Calculated properties

Compound, Space group, System, Functional, Result
Au14GaSb, Amm2, antimony-121 Mössbauer spectra, DFT-r2SCAN, Sb isomer shift relative to InSb -3.45 mm/s; Sb quadrupole interaction eQV_zz 3.10 mm/s; principal EFG component Vzz at the Sb site -7.07 ×10²¹ V/m²; Sb-site field-gradient asymmetry parameter 0.97
C14H18ClN3O4, P-1, -, r2SCAN+rVV10 shifted to the HSE06 gap, photon energy hν at the 1 per micron onset of direct absorption 3.11 eV; computed blueshift of the absorption onset from the bandgap 0.00 eV; photon energy hν at the 10 per micron onset of direct absorption 3.11 eV; direct contribution to the absorption coefficient at 589 nm 0.00 per μm; maximum theoretical PV efficiency for a 0.5-micrometer-thick absorber (direct absorption only) 3.3 %
C30H30O4, P-1, -, r2SCAN+rVV10 shifted to the HSE06 gap, n(0) 1.93; clamped-ion dielectric permittivity ε(∞) 3.74; long-wavelength birefringence 0.375; birefringence at a wavelength of 589 nm 1.708; photon energy hν at the 1 per micron onset of direct absorption 1.80 eV; computed blueshift of the absorption onset from the bandgap 0.05 eV
GaOF, P21/c, -, DFT-r2SCAN, computed band gap 3.73 eV